Calculated properties

| formula | system | functional | remark | result |
|---|---|---|---|---|
| H–Si(100)(2×1) with one Si–H bond per dimer atom | band of the antisymmetric deformation of CH3 bonded to N (mixed with the antisymmetric deformation of CH3 bonded to C; the lower in wavenumber of 2 such; one mode per cell) at the reacting site after the step Si-H* + Hf(NEtMe)4 → Si-NEtMe* + HfH(NEtMe)3, 1.2 nm² per periodic cell | r²SCAN+rVV10 | the product may have lower forms | harmonic frequency ω 1467 cm^-1; harmonic frequency of the deuterated isotopologue (D replacing H) 1059 cm^-1 |
| α-cristobalite SiO2(101) with 4.9 single silanols per nm² | band of the O-H stretch of OH bonded to Si (one mode per cell) at the reacting site before the step O-SiH3* + H2O → O-SiH2(OH)* + H2 (earlier: SiH3(NiPr2) binds at O-H and loses NiPr2 as HNiPr2), 1.6 nm² cell | r²SCAN+rVV10 | such values missed their lab check in r2SCAN+rVV10 | harmonic frequency ω 3764 cm^-1; band position with Morse anharmonic correction 3569 cm^-1; harmonic frequency of the deuterated isotopologue (D replacing H) 2742 cm^-1 |